Simulation summary

[HSE06-D3(BJ)//r2SCAN+rVV10] otherwise H-terminated Si(001)-(2×1), reaction InCl3(g) → InCl2* + Cl* (dissociative adsorption) at the two atoms of one dimer (bare Si and bare Si), simulation box cross-sectional area: 2.36 nm2 (remark: its k-points omit Γ, so the gap may be too wide): calculated gap of the thin slab with its surface states (before the step) = 1.56 eV, highest occupied level of the slab (before the step, relative to vacuum) = -5.34 eV, lowest unoccupied level of the slab (before the step, relative to vacuum) = -3.78 eV, calculated gap of the thin slab with its surface states (with the products adsorbed) = 2.40 eV